{"formula": "Mg3ZnSeTe3", "sg": "P3m1", "xc": "DFT (LDA)", "mean electron mass [electron masses]": 0.13}
{"formula": "AgAsF4", "sg": "Pmn21", "case": "on the lattice of AgSbF4", "xc": "DFT-PBEsol", "mean electron mass [electron masses]": 0.72}
{"formula": "W2MoSe4Te2", "sg": "P3m1", "xc": "r2SCAN+D3(BJ)", "mean electron mass [electron masses]": 0.45}
{"formula": "Cd4Te3Se", "sg": "P-43m", "case": "(001) in-plane biaxial strain of -1.6%", "xc": "DFT (r2SCAN)", "mean electron mass [electron masses]": 0.09}
{"formula": "Ge2H6O2Se", "sg": "Cmcm", "case": "on the lattice of Ge2H6O2S", "xc": "HSE03", "remark": "doubtful", "mean electron mass [electron masses]": 0.83}
{"formula": "SrSnO3", "sg": "Imma", "xc": "mBJ", "mean electron mass [electron masses]": 0.37}
{"formula": "Ba2TeSe2", "sg": "I4/mmm", "xc": "DFT (r2SCAN)", "mean electron mass [electron masses]": 0.38}
{"formula": "triclinic tetrathiafulvalene (C6H4S4)", "case": "at 1.5 gigapascals", "xc": "HSE06+D3", "remark": "doubtful", "mean electron mass [electron masses]": 2.17}
{"formula": "Na4Li4HfSnO8", "sg": "P-1", "xc": "DFT (r2SCAN)", "mean electron mass [electron masses]": 0.48}
{"formula": "SnGeS2Se2", "sg": "Cm", "case": "(100) in-plane biaxial strain of +1%", "xc": "r2SCAN+D3(BJ)", "remark": "doubtful", "mean electron mass [electron masses]": 0.36}
{"formula": "NbVO5", "sg": "Cc", "xc": "DFT-PBEsol", "remark": "doubtful", "mean electron mass [electron masses]": 1.73}
{"formula": "C4H12Br6O4Ta2", "sg": "P-1", "case": "at 1.5 gigapascals", "xc": "TASK", "remark": "doubtful", "mean electron mass [electron masses]": 5.35}
{"formula": "Na2SrSe2", "sg": "P-3m1", "case": "(11-20) in-plane biaxial strain of -1%", "xc": "DFT-PBEsol", "mean electron mass [electron masses]": 0.22}
{"formula": "HgWO4", "sg": "I41/a", "xc": "DFT (r2SCAN)", "mean electron mass [electron masses]": 0.57}
{"formula": "CdSn2O2I2", "sg": "C2/m", "xc": "rev-vdW-DF2", "mean electron mass [electron masses]": 0.38}
{"formula": "SiH3F", "sg": "P21/c", "case": "+2.25% [001]/[010] shear strain", "xc": "TASK", "mean electron mass [electron masses]": 1.10}
{"formula": "C2H8FN4O4P", "sg": "Cc", "case": "under uniaxial strain of -0.8% in the [001] direction", "xc": "HSE06+D3", "mean electron mass [electron masses]": 3.17}
{"formula": "CH3N3O2Se", "sg": "P-1", "xc": "DFT (LDA)", "remark": "doubtful", "mean electron mass [electron masses]": 3.42}
{"formula": "Ba2PbTe3", "sg": "P-3m1", "case": "+2% biaxial strain in the (0001) plane", "xc": "TPSS", "mean electron mass [electron masses]": 0.27}
{"formula": "In2AlGaSe6", "sg": "P1", "case": "under uniaxial strain of +2.25% in the [001] direction", "xc": "DFT-PBEsol", "mean electron mass [electron masses]": 0.13}
{"formula": "InTaO4", "sg": "Cmcm", "case": "(001) in-plane biaxial strain of -0.8%", "xc": "optB88-vdW", "mean electron mass [electron masses]": 0.60}
{"formula": "ScAgHfSe4", "sg": "Imma", "xc": "vdW-DF-cx", "mean electron mass [electron masses]": 0.24}
{"formula": "Mg3TeSe2", "sg": "Immm", "case": "+1% biaxial strain in the (010) plane", "xc": "OFR2", "mean electron mass [electron masses]": 0.27}
{"formula": "C3H3BrN2S3", "sg": "P21/m", "xc": "r2SCAN+D3(BJ)", "remark": "doubtful", "mean electron mass [electron masses]": 3.57}